First-principles data

formula; system; functional; remark; energy of removal at the most favourable site found, using surface ligands where any are needed [eV]
H-capped Ge(100)-(2×1) dimer surface, one H per dimer atom, after F substitution of 6.3 H per square nanometre; removal of one surface atom as GeF(g), 1.28 nm^2 surface supercell; RPBE//r2SCAN+rVV10; "not checked against measurements; an upper bound"; 3.07
OH-terminated Si(111) (one OH per top Si) with 2.6 OH per nm² replaced by F; removal of one surface atom as SiF2(g), 1.15 nm^2 surface supercell; rev-vdW-DF2//r2SCAN+rVV10; "not checked against measurements; an upper bound"; 4.12
initially bare GaN(10-10), after replacing 4.1 N per nm² by 3 Br each; removal of one surface atom as GaBr3(g), 0.99 nm² cell; HSE06//r2SCAN+rVV10; "not checked against measurements; a rebuilt layer, which a real surface needn't reach; an upper bound"; 0.37
hydrogen-terminated (100) surface of Si₀.₅Ge₀.₅ in the 2×1 reconstruction, each dimer atom singly capped, following adsorption of 19.6 oxygen atoms per square nanometer; removal of one surface atom as Si(g), 1.23 nm^2 surface supercell; HSE06//r2SCAN+rVV10; "not checked against measurements; a rebuilt layer, which a real surface needn't reach; an upper bound; one random arrangement of the alloy"; 8.00
hydroxylated α-Al2O3(1-102), with 4.1 terminal OH and 4.1 bridging OH per nm², after adsorbing 4.9 HF per nm²; removal of one surface atom as H2O(g), 1.22 nm^2 surface supercell; r2SCAN+rVV10; "not checked against measurements; an upper bound; the starting surface has a lower form"; 0.81
OH-terminated amorphous SiO₂ (restructured, HCl uptake of 0.7 molecules nm⁻²); removal of one surface atom as H2O(g), 1.45 nm^2 surface supercell; RPBE//r2SCAN+rVV10; "not checked against measurements; a rebuilt layer, which a real surface needn't reach; an upper bound; one patch of a glass that a learned potential made"; 0.79